We ran r2SCAN+SOC on electrons in SrCaO2 in P4/mmm and found that its thermopower S with 1e+18 carriers/cm³ at 900 K is -669 uV/K, its thermopower S with 1e+19 carriers/cm³ at 900 K is -471 uV/K, its thermopower S with 1e+20 carriers/cm³ at 900 K is -277 uV/K and its thermopower S with 1e+21 carriers/cm³ at 900 K is -108 uV/K.
We ran r2SCAN+SOC on conduction electrons in Ag2Te in #19 (remark: The undoped crystal's own electrons and holes change the coefficient by 10 μV/K or more up to 10¹⁹ per cm³ at 300 K, up to 10¹⁹ at 600 K and up to 10²⁰ at 900 K, and the second set's often at heavier doping and lower temperature too. Those values, of which some even have their sign reversed, hang on the overlap, and on giving electrons and holes the same relaxation time. r2SCAN can close a real gap. HSE06 gives these bands no gap) and found that its thermopower S with 1e+18 carriers/cm³ at 900 K is -13 uV/K, its thermopower S with 1e+19 carriers/cm³ at 900 K is -22 uV/K and its thermopower S with 1e+20 carriers/cm³ at 900 K is -74 uV/K.
When holes in In3CuSb2Te2 in #115 is calculated with r2SCAN+SOC (remark: The undoped crystal's own electrons and holes change the coefficient by 10 μV/K or more up to 10¹⁹ per cm³ at 300 K, up to 10¹⁹ at 600 K and up to 10²⁰ at 900 K, and the second set's often at heavier doping and lower temperature too. Those values, of which some even have their sign reversed, hang on the gap, and on giving electrons and holes the same relaxation time. r2SCAN usually makes a gap too narrow), the thermopower S with 1e+18 carriers/cm³ at 900 K is -101 uV/K, the thermopower S with 1e+19 carriers/cm³ at 900 K is -18 uV/K, the thermopower S with 1e+20 carriers/cm³ at 900 K is 183 uV/K and the thermopower S with 1e+21 carriers/cm³ at 900 K is 78 uV/K.
We ran r2SCAN+SOC on holes in CdCON2H4Cl2 in #2 (remark: The holes are so heavy that they may hop rather than move in bands, which the calculation assumes) and found that its thermopower S with 1e+18 carriers/cm³ at 900 K is 827 uV/K, its thermopower S with 1e+19 carriers/cm³ at 900 K is 629 uV/K, its thermopower S with 1e+20 carriers/cm³ at 900 K is 430 uV/K and its thermopower S with 1e+21 carriers/cm³ at 900 K is 229 uV/K.
We ran r2SCAN+SOC on electrons in alpha-Sr3(PO4)2 in R-3m and found that its thermopower S with 1e+18 carriers/cm³ at 900 K is -681 uV/K, its thermopower S with 1e+19 carriers/cm³ at 900 K is -484 uV/K, its thermopower S with 1e+20 carriers/cm³ at 900 K is -298 uV/K and its thermopower S with 1e+21 carriers/cm³ at 900 K is -142 uV/K.
When conduction electrons in ottemannite Sn2S3 in #62 is calculated with HSE06+SOC, the thermopower S with 1e+18 carriers/cm³ at 900 K is -692 uV/K, the thermopower S with 1e+19 carriers/cm³ at 900 K is -511 uV/K, the thermopower S with 1e+20 carriers/cm³ at 900 K is -313 uV/K and the thermopower S with 1e+21 carriers/cm³ at 900 K is -116 uV/K.
When holes in GaCd2AgSe4 in #121 is calculated with r2SCAN+SOC (remark: The undoped crystal's own electrons and holes change the coefficient by 10 μV/K or more up to 10¹⁸ per cm³ at 900 K, and the second set's often at heavier doping and lower temperature too. Those values hang on the gap, and on giving electrons and holes the same relaxation time. r2SCAN usually makes a gap too narrow. HSE06 gives these bands a gap of 1.39 eV), the thermopower S with 1e+18 carriers/cm³ at 900 K is 509 uV/K, the thermopower S with 1e+19 carriers/cm³ at 900 K is 511 uV/K, the thermopower S with 1e+20 carriers/cm³ at 900 K is 322 uV/K and the thermopower S with 1e+21 carriers/cm³ at 900 K is 156 uV/K.
We ran HSE06+SOC on electrons in MgZn2S3 in Imm2 and found that its thermopower S with 1e+18 carriers/cm³ at 900 K is -447 uV/K, its thermopower S with 1e+19 carriers/cm³ at 900 K is -254 uV/K and its thermopower S with 1e+20 carriers/cm³ at 900 K is -97 uV/K.
We ran HSE06+SOC on holes in Cu2HgSiSeS3 in Cm and found that its thermopower S with 1e+18 carriers/cm³ at 900 K is 759 uV/K, its thermopower S with 1e+19 carriers/cm³ at 900 K is 562 uV/K, its thermopower S with 1e+20 carriers/cm³ at 900 K is 367 uV/K and its thermopower S with 1e+21 carriers/cm³ at 900 K is 190 uV/K.
When conduction electrons in ScY2LaSe6 in #146 is calculated with r2SCAN+SOC, the thermopower S with 1e+18 carriers/cm³ at 900 K is -803 uV/K, the thermopower S with 1e+19 carriers/cm³ at 900 K is -605 uV/K, the thermopower S with 1e+20 carriers/cm³ at 900 K is -407 uV/K and the thermopower S with 1e+21 carriers/cm³ at 900 K is -210 uV/K.
When electrons in Ba5Ta2O9(O2) in C2/c is calculated with r2SCAN+SOC, the thermopower S with 1e+18 carriers/cm³ at 900 K is -714 uV/K, the thermopower S with 1e+19 carriers/cm³ at 900 K is -516 uV/K, the thermopower S with 1e+20 carriers/cm³ at 900 K is -318 uV/K and the thermopower S with 1e+21 carriers/cm³ at 900 K is -131 uV/K.
We ran r2SCAN+SOC on conduction electrons in As2TeSe2 in #160 (remark: The undoped crystal's own electrons and holes change the coefficient by 10 μV/K or more up to 10¹⁸ per cm³ at 600 K and up to 10¹⁹ at 900 K, and the second set's often at heavier doping and lower temperature too. Those values hang on the gap, and on giving electrons and holes the same relaxation time. r2SCAN usually makes a gap too narrow. HSE06 gives these bands a gap of 0.69 eV) and found that its thermopower S with 1e+18 carriers/cm³ at 900 K is -115 uV/K, its thermopower S with 1e+19 carriers/cm³ at 900 K is -300 uV/K, its thermopower S with 1e+20 carriers/cm³ at 900 K is -241 uV/K and its thermopower S with 1e+21 carriers/cm³ at 900 K is -122 uV/K.
We ran HSE06+SOC on holes in Sn2Ba3 in #96 and found that its thermopower S with 1e+18 carriers/cm³ at 900 K is -116 uV/K, its thermopower S with 1e+19 carriers/cm³ at 900 K is 111 uV/K, its thermopower S with 1e+20 carriers/cm³ at 900 K is 338 uV/K and its thermopower S with 1e+21 carriers/cm³ at 900 K is 156 uV/K.
When conduction electrons in Ti2Sc2O7 in #12 is calculated with r2SCAN+SOC, the thermopower S with 1e+18 carriers/cm³ at 900 K is -850 uV/K, the thermopower S with 1e+19 carriers/cm³ at 900 K is -652 uV/K, the thermopower S with 1e+20 carriers/cm³ at 900 K is -454 uV/K and the thermopower S with 1e+21 carriers/cm³ at 900 K is -256 uV/K.
We ran r2SCAN+SOC on holes in GeAsSe in #52 and found that its thermopower S with 1e+18 carriers/cm³ at 900 K is 775 uV/K, its thermopower S with 1e+19 carriers/cm³ at 900 K is 576 uV/K, its thermopower S with 1e+20 carriers/cm³ at 900 K is 378 uV/K and its thermopower S with 1e+21 carriers/cm³ at 900 K is 178 uV/K.
We ran HSE06+SOC on conduction electrons in Sc6TeO12 in #148 and found that its thermopower S with 1e+18 carriers/cm³ at 900 K is -725 uV/K, its thermopower S with 1e+19 carriers/cm³ at 900 K is -527 uV/K, its thermopower S with 1e+20 carriers/cm³ at 900 K is -330 uV/K and its thermopower S with 1e+21 carriers/cm³ at 900 K is -138 uV/K.